DFT results

a Σ3(112) grain boundary in W with S in hole 1 was studied in r²SCAN (our DFT code, on a learned potential's structure), where its specific resistance equals 2.657 fΩ m².
Within LDA (CP2K, on a learned potential's structure), a (10-13) grain boundary in Ru, second form, with its roomy atom taken out and its tight atom taken out, in a 3-fold cell is found to have a specific resistance of 0.6316 fΩ m².
a Σ3(112) grain boundary in Mo with C in hole 1 was studied in LDA (SIESTA, on a learned potential's structure, basis: double-ζ polarised, mesh ang: 32, reach ang: 12, transmission mesh ang: 130), where its specific resistance equals 0.9247 fΩ m².
a (10-11) grain boundary in Ru with interstitial C at site 1 was studied in LDA (CP2K, unrelaxed, minimal basis), where its specific resistance equals 0.4921 fΩ m².
Within r²SCAN (our DFT code, on a learned potential's structure), the S-doped Mo Σ3(111) GB (substitution at the compact site) is found to have a specific resistance of 1.272 fΩ m².
a (10-14) grain boundary in Ru with interstitial S at site 1 was studied in LDA (SIESTA, on a learned potential's structure, single-ζ), where its specific resistance equals 0.5536 fΩ m².
Within r²SCAN (our DFT code, on a learned potential's structure), a Σ13(510) grain boundary in W with B in hole 1 is found to have a specific resistance of 1.076 fΩ m².
a Σ17(410) boundary in copper missing both its loosely packed atom and its tightly packed atom was studied in LDA (SIESTA, unrelaxed, basis: double-ζ polarised), where its specific resistance equals 0.3972 fΩ m².